DFT results

At the HSE06 level, a Si dangling bond (backed by three Si, a model of the Pb1 centre) with added F near the interface of nitrogen-incorporated SiO<sub>2</sub> on Si(001) (depth in Si = 0.6 Å, relative to interface 2) (remark: one site in one model) shows a net spin moment (charge state 0) of 0.00 μB, a length of the F atom's shortest bond, to Si (charge state 0) of 1.61 Å and an intrinsic atomic orbital (IAO) charge of the F atom (charge state 0) of -0.54 e.

According to r2SCAN+rVV10, the reaction O-H* + HfCl4 → O-HfCl3* + HCl at a full inhibitor layer of butanoic acid (bound by nPrCOOH + OH* → C4H7O2* + H2O; 3.4 per nm²), less one molecule per cell, on OH-terminated amorphous SiO<sub>2</sub> (4.1 OH nm⁻²) (1.45 nm² surface unit cell) (remark: not checked against measurements; one patch of a glass that a learned potential made; the separated products may be too high; the slab has a lower form) has a reaction energy (from the separated reactants to the separated products) of -0.59 eV.

According to HSE06 on r2SCAN geometries, C self-interstitial at the C-core basal 90° Shockley partial in SiC (P6<sub>3</sub>mc, No. 186) (4H polytype, Burgers vector 1/3⟨1-100⟩, line along ⟨11-20⟩, glide plane (0001), core structure: glide set, with the double-period reconstruction, one defect per 12.3 Å of line) (remark: not checked against measurements) has a most stable charge state (at the core, Fermi level at mid-gap) of 0.00 e, a most stable charge state (in the bulk, Fermi level at mid-gap) of 0.00 e, a transition level above the bulk valence band (0/-1, at the core) of 2.12 eV, a transition level above the bulk valence band (+2/+1, in the bulk) of 0.99 eV, a transition level above the bulk valence band (+1/0, in the bulk) of 1.52 eV and a transition level above the bulk valence band (0/-1, in the bulk) of 2.58 eV.

At the LAK on r2SCAN geometries level, an O atom (bonded to 2 In and 2 Ga at 1.86 to 2.37 Å) in a-In-Ga-O (cation ratio In:Ga = 1:1) (quenched sample no. 4, free of defects) (remark: such values missed their lab check; a learned potential made the glass) shows a quadrupole coupling C_Q of ¹⁷O of 2.93 MHz.